Computed values

We ran r²SCAN+rVV10 with HSE06 band edges on the cubic BAs(110)/cubic Ag2MoO4(110) heterojunction and found that its valence band offset of BAs with respect to Ag2MoO4 is 2.02 eV and its conduction band offset of BAs with respect to Ag2MoO4 is 0.283 eV. When hexagonal TaS2(0001) deposited on ReO3-type ScF3(100), lattice match 2 is calculated with r²SCAN+rVV10 with HSE06 band edges (remark: this method failed a lab check: a barrier's change between two metals on one substrate), the Schottky barrier height for electrons is 3.01 eV and the Schottky barrier height for holes is 5.79 eV. We ran HSE06 with r²SCAN's spin-orbit shift on monolayer SnSe2 stacked on monolayer PdSe2 and found that its calculated energy gap of PdSe2 is 2.25 eV and its calculated energy gap of SnSe2 is 1.45 eV. We ran a dielectric-dependent hybrid + SOC on the SrHfO3/SrZr0.75Sn0.25O3 heterojunction, strained to KTa0.75Sb0.25O3 (001) (remark: this method failed a lab check: barrier for electrons) and found that its conduction band offset of SrZr0.75Sn0.25O3 with respect to SrHfO3 is 0.0134 eV. We ran r²SCAN+rVV10 on P21/m Nb2Se3(10-1) on Pmmn CuTe(001) and found that its work of separation per unit area is 0.318 J m-2, its minimum interfacial distance is 3.56 angstrom and its interfacial contact potential is 0.164 eV. When the interface between Au(111) and ZrO2(111) (baddeleyite type) is calculated with r²SCAN+rVV10 (remark: this method failed a lab check: a work of adhesion's change between two substrates), the interface separation energy is 0.660 J m-2, the interfacial work of adhesion (bounded above by 2γ of the metal) is 0.663 J m-2 and the contact angle θ is 117 °. We ran HSE06 with r²SCAN's spin-orbit shift on monolayer CdPSe3 stacked on monolayer MoTe2 and found that its calculated energy gap of MoTe2 is 1.37 eV and its calculated energy gap of CdPSe3 is 2.37 eV. When Fm-3m TiN(100) on P-43n Ag3PO4(100) is calculated with r²SCAN+rVV10, the minimum interfacial distance is 1.95 angstrom and the dipole potential step across the interface is -2.62 eV. When the interface between TiN(001) and SiO2(100) (rutile type) is calculated with r²SCAN+rVV10, the metal–substrate distance is 2.76 angstrom. When a PtRe gate on amorphous Al2O3 is calculated with r²SCAN (remark: a learned potential made the glass), the metal work function after separation from the dielectric is 4.87 eV and the unrelaxed work of adhesion is 1.56 J m-2. When tetragonal Pt2Si(101) deposited on γ-Ca2GeO4(101) is calculated with r²SCAN+rVV10 with HSE06 band edges (remark: this method failed a lab check: a barrier's change between two metals on one substrate), the Schottky barrier height for electrons is 2.53 eV and the Schottky barrier height for holes is 2.92 eV. We ran r²SCAN+rVV10 with HSE06 band edges on monolayer SnS stacked on monolayer PdSe2 and found that its conduction band offset of SnS with respect to PdSe2 is 0.555 eV. When alumotantite (TaAlO4) is calculated with an optimally tuned hybrid (PBE-based), the tuned short-range Hartree–Fock exchange fraction is 27.1 % and the second central moment of the Wannier function used in the tuning procedure is 1.00 Å². When bct In(001) deposited on hexagonal AuSn(10-11) is calculated with r²SCAN+rVV10, the work of separation per unit area is 1.46 J m-2, the minimum interfacial distance is 2.74 angstrom and the interfacial contact potential is -0.519 eV. We ran r²SCAN+rVV10 on Fm-3m Au(100) on Cmcm LaRh(111), fit 3 and found that its work of separation per unit area is 2.69 J m-2, its minimum interfacial distance is 2.73 angstrom and its interfacial contact potential is 1.93 eV. We ran r²SCAN+rVV10 on body-centered cubic Ag3PO4(110) deposited on cubic InAs(110) and found that its work of separation per unit area is 1.04 J m-2, its minimum interfacial distance is 2.20 angstrom and its dipole potential step across the interface is -0.283 eV. When t-HfO2(001) deposited on cubic ZnGa2O4(100) is calculated with r²SCAN+rVV10, the minimum interfacial distance is 1.81 angstrom. We ran r²SCAN+rVV10 on hexagonal TiSe(10-10) deposited on orthorhombic Rb2PtS2(011) (remark: this method failed a lab check: work of separation) and found that its work of separation per unit area is 0.318 J m-2. We ran a dielectric-dependent hybrid + SOC on La0.5Y0.5Al0.25Sc0.75O3/Ba0.5Sr0.5TiO3 on Sr0.5Pb0.5TiO3(001) and found that its valence band offset of La0.5Y0.5Al0.25Sc0.75O3 with respect to Ba0.5Sr0.5TiO3 is -0.292 eV, its calculated energy gap of La0.5Y0.5Al0.25Sc0.75O3 is 6.43 eV and its calculated energy gap of Ba0.5Sr0.5TiO3 is 3.29 eV. We ran r²SCAN+rVV10 with HSE06 band edges on the rhombohedral AlF3(01-12)/orthorhombic Si2N2O(110) heterojunction and found that its valence band offset of AlF3 with respect to Si2N2O is -3.91 eV and its conduction band offset of AlF3 with respect to Si2N2O is 0.187 eV. When intermetallic Nb3Fe8Al (space group P3m1, No. 156) is calculated with r²SCAN, the bulk modulus K is 161 GPa. When PbSc on amorphous Al2O3 is calculated with r²SCAN (remark: a learned potential made the glass; this method failed a lab check: effective work function on HfO₂), the effective work function is 3.58 eV. We ran r²SCAN+rVV10 on P-6m2 TaN(10-10) on Immm Nb3B4(001) and found that its work of separation per unit area is 3.50 J m-2, its minimum interfacial distance is 2.05 angstrom and its interfacial contact potential is 1.41 eV. We ran r²SCAN+rVV10 on Pnma SrRuO3(100) on P63/mcm Hf5Ge3(10-10) and found that its work of separation per unit area is 4.22 J m-2, its minimum interfacial distance is 1.93 angstrom and its interfacial contact potential is 1.18 eV.